First-principles data

AgGaMg$_2$Se$_4$ in Pmn2$_1$, no. 31, biaxial ε$_∥$ = +1.2%, (010) plane / HSE06@PBE / calculated E$_g$ 2.40 eV
CuPt-ordered In2PAs in R3m, +3% biaxial strain in the (10-10) plane, other dimensions held / DFT-HSE06 / calculated E$_g$ 0.35 eV